{"formula": "amorphous-phase GeSe", "case": "reaction Ge-Se + H2 → Ge-H + H-Se of one molecule with one Ge-Se bond, a single 2.4 Å bond, picked for its low product energy, between the attacked Ge (bound to 4 Se) and the leaving Se (bound to 2 Ge, bond angle 94°)", "xc": "r²SCAN+rVV10", "remark": "this method missed its lab check on reaction energies; a learned potential made the glass", "free energy change of the reaction at 25 °C with every gaseous species at 1 bar [eV]": 0.50, "free energy change of the reaction at 400 °C with every gaseous species at 1 bar [eV]": 0.96, "free energy change of the reaction at 900 °C with every gaseous species at 1 bar [eV]": 1.56}